DFT results

At the r2SCAN level, a neutral Al-on-P antisite in Al6PAsSb4 (space group P1) (48-atom cell, from the pure elements) (remark: doubtful) shows a defect formation energy of 3.4 eV.
At the r2SCAN+SOC level, a neutral N vacancy in Sc3GaN (space group Pm-3m) (35-atom cell, from the pure elements) (remark: doubtful: it includes the strain energy of another functional's geometry) shows a defect formation energy of 5.5 eV.
At the r2SCAN level, a (11-20)-oriented surface of PdAuCuSn2 (space group P3m1, #156) (6.6 Å film) shows an electron work function of 4.5 eV.
According to TM, Au3SnBiSb (space group Cmcm, #63) has a density of states N(E) averaged over approximately EF ± 0.4 eV of 0.443 states/eV per atom.